DFT results

## W₃Ag (Immm, no. 71)
DFT-HSE06 results
calculated Eg: 0.00 eV